First-principles data

Pt adatom on suspended single-layer 1H-MoS₂ with a single Re_Mo substitution, at the top of the penetration barrier by r²SCAN+rVV10 (remark: the top is a crossing of two electronic states) → minimum Pt–Mo separation 2.58 Å, energy penalty for distorting the sheet 6.78 eV